According to hybrid DFT (HSE06), a Ru-on-Si substitution (RuSi) in zinc-blende silicon carbide (total magnetization (μB): 1 for q = +1, 0 for q = 0) (remark: such values missed their lab check) has a lattice relaxation energy in charge state +1, starting from the relaxed structure of charge state 0 of 0.23 eV, a S (q = +1, from the q = 0 geometry) of 2.7, an effective phonon energy at charge +1, +1/0 configuration coordinate of 73 meV, a lattice relaxation energy in charge state 0, starting from the relaxed structure of charge state +1 of 0.23 eV, a S (q = 0, from the q = +1 geometry) of 2.7 and an effective phonon energy at charge 0, +1/0 configuration coordinate of 75 meV.
At the RPBE//rev-vdW-DF2 level, NH3_ads + O_ads → NH2_ads + OH_ads on the Al-terminated D023-ZrAl3(110) surface (remark: the barrier may be too low, as DFT didn't follow the whole path) shows an activation barrier from reactants adsorbed at infinite separation of 0.74 eV.